Relaxed structures from a DFT study of an ordered monolayer of the carboxylic acid C9H18O2 (R-COOH → RCOO* + H*, R = octyl, H* on a surface anion) on bare wurtzite ZnO(10-10)

They can include metastable forms, forms that only their symmetry keeps from distorting, and reference structures, such as a clean host or a free molecule. Many lattices were held, and may come from another functional. Learned potentials proposed many of the starting structures, and made any amorphous part.

A slab (9 C, 18 H, 18 O and 16 Zn atoms), relaxed in rev-vdW-DF2 with the first 16 atoms held:
61
Lattice="-3.2257 5.1962 0 -3.2257 -5.1962 0 0 0 42" pbc="T T F"
O -4.84 1.972 1
O -1.615 1.972 1
Zn -4.844 0.163 1.344
Zn -1.618 0.163 1.344
Zn -3.227 -2.618 1.815
Zn -3.227 2.578 1.815
O -3.231 -0.655 1.964
O -3.231 4.541 1.964
O -3.223 -3.255 3.765
O -3.223 1.941 3.765
Zn -3.227 -0.017 3.878
Zn -3.227 5.179 3.878
Zn -4.836 2.556 4.675
Zn -1.61 2.556 4.675
O -4.839 -0.666 4.758
O -1.613 -0.666 4.758
Zn -4.843 -0.038 6.648
O -4.822 1.946 6.598
O -1.619 1.952 6.596
Zn -1.608 -0.03 6.651
Zn -3.222 -2.625 7.542
O -3.22 -0.633 7.616
Zn -3.218 2.524 7.62
O -3.231 4.512 7.591
O -3.218 -3.272 9.402
Zn -6.355 -0.054 9.462
Zn -3.333 -0.038 9.512
O -3.214 1.95 9.562
O -1.614 -0.672 10.4
Zn -4.874 2.51 10.431
Zn -4.77 -2.604 10.496
O -4.857 -0.694 10.485
H -1.584 -0.213 11.277
O -1.102 1.405 12.099
O -2.176 -3.11 12.297
C -3.141 -3.885 12.597
H -4.123 -0.282 13.004
H -3.372 4.484 13.208
C -6.128 0.207 13.606
C -4.658 -0.03 13.938
H -4.212 0.912 14.306
H -3.486 -4.739 14.513
H -2.403 -1.61 14.47
H -4.851 -2.092 14.585
C -4.453 -1.133 14.976
C -2.982 -1.304 15.361
H -2.576 -0.319 15.666
H -5.045 -0.905 15.883
H -3.923 2.464 15.954
H -3.17 -3.293 16.195
C -2.752 -2.31 16.489
C -4.506 2.712 16.863
H -4.103 3.678 17.227
H -3.323 -1.997 17.384
H -2.196 1.213 17.399
H -4.675 0.672 17.55
C -4.272 1.633 17.921
C -2.798 1.464 18.288
H -2.385 2.395 18.711
H -4.857 1.878 18.827
H -2.65 0.663 19.03

A slab (9 C, 18 H, 18 O and 16 Zn atoms), relaxed in rev-vdW-DF2 with the first 16 atoms held:
61
Lattice="6.4513 0 0 0 5.1962 0 0 0 42" pbc="T T F"
O 1.611 1.972 1
O 4.837 1.972 1
Zn 1.607 0.163 1.344
Zn 4.833 0.163 1.344
Zn 3.224 2.578 1.815
Zn 6.45 2.578 1.815
O 3.22 4.541 1.964
O 6.446 4.541 1.964
O 0.003 1.941 3.765
O 3.228 1.941 3.765
Zn 3.225 5.179 3.878
Zn 6.45 5.179 3.878
Zn 1.616 2.556 4.675
Zn 4.841 2.556 4.675
O 1.612 4.53 4.758
O 4.838 4.53 4.758
O 1.584 1.943 6.6
O 4.868 1.949 6.592
Zn 4.859 5.165 6.648
Zn 1.598 5.153 6.653
Zn 3.228 2.544 7.52
Zn 6.448 2.544 7.636
O 3.238 4.529 7.566
O 6.444 4.537 7.643
O 3.235 1.914 9.388
Zn 3.144 5.138 9.443
Zn 0.102 5.15 9.538
O 6.436 1.94 9.569
Zn 1.667 2.599 10.434
O 1.648 4.513 10.449
Zn 4.775 2.458 10.484
O 4.84 4.466 10.461
H 4.789 4.935 11.33
O 4.335 1.431 12.158
O 2.121 1.936 12.272
C 3.144 1.303 12.659
H 1.409 4.334 12.98
H 3.796 4.772 13.734
C 2.996 0.334 13.811
C 1.62 4.871 13.919
H 0.845 0.454 14.018
H 0.09 2.539 14.327
H 3.218 0.907 14.733
H 2.398 3.187 15.029
C 1.566 3.916 15.107
C 0.252 3.146 15.238
H 5.858 3.86 15.289
H 5.305 0.758 15.758
H 1.748 4.48 16.043
H 1.105 1.568 16.445
C 0.234 2.252 16.478
C 5.41 1.427 16.632
H 4.529 2.099 16.612
H 3.969 4.287 17.202
H 0.376 2.878 17.38
C 5.376 0.596 17.915
H 6.256 5.122 17.934
H 3.209 0.426 18.096
C 4.097 4.969 18.059
H 5.487 1.27 18.785
H 4.103 4.359 18.975

A slab (9 C, 18 H, 18 O and 16 Zn atoms), relaxed in rev-vdW-DF2 with the first 16 atoms held:
61
Lattice="-3.2257 5.1962 0 -3.2257 -5.1962 0 0 0 42" pbc="T T F"
O -4.84 1.972 1
O -1.615 1.972 1
Zn -4.844 0.163 1.344
Zn -1.618 0.163 1.344
Zn -3.227 -2.618 1.815
Zn -3.227 2.578 1.815
O -3.231 -0.655 1.964
O -3.231 4.541 1.964
O -3.223 -3.255 3.765
O -3.223 1.941 3.765
Zn -3.227 -0.017 3.878
Zn -3.227 5.179 3.878
Zn -4.836 2.556 4.675
Zn -1.61 2.556 4.675
O -4.839 -0.666 4.758
O -1.613 -0.666 4.758
Zn -4.839 -0.028 6.65
Zn -1.605 -0.038 6.646
O -1.623 1.946 6.598
O -4.827 1.954 6.596
Zn -3.225 -2.623 7.542
O -3.227 -0.631 7.614
Zn -3.226 2.525 7.619
O -3.216 4.513 7.589
O -3.229 -3.272 9.402
Zn -0.09 -0.055 9.46
Zn -3.114 -0.036 9.511
O -3.226 1.952 9.562
O -4.833 -0.672 10.4
Zn -1.57 2.508 10.445
Zn -1.675 -2.607 10.485
O -1.591 -0.696 10.477
H -4.856 -0.217 11.28
O -5.33 1.422 12.111
O -4.265 -3.112 12.306
C -3.291 -3.886 12.599
H -0.831 -0.593 12.816
C -0.369 0.145 13.507
H -4.827 -0.727 13.597
H -1.184 0.448 14.184
H -3.202 2.686 14.204
C -5.665 -0.492 14.276
H -5.271 0.227 15.02
C -2.901 3.422 14.974
H -4.16 -2.618 15.3
H -3.811 3.636 15.569
H -2.655 0.789 15.796
C -1.848 2.797 15.887
C -2.342 1.519 16.569
H -4.768 -1.665 16.659
H -3.609 -4.533 16.919
H -3.257 1.748 17.15
H -2.087 -1.142 17.346
C -1.31 0.87 17.491
C -1.802 -0.425 18.139
H -1.022 1.59 18.282
H -3.056 3.915 18.516
H -2.728 -0.217 18.707
C -0.764 -1.063 19.062
H -4.354 3.187 19.494
H -0.509 -0.389 19.896
